{"compound": "Cu3SbSe4", "space_group": "Pmn21", "system": "bismuth incorporated on the selenium sublattice (Bi_Se) (site 1 of 3), substituted fraction x = 1/16", "method": "PBEsol", "substitution energy [eV]": 0.90}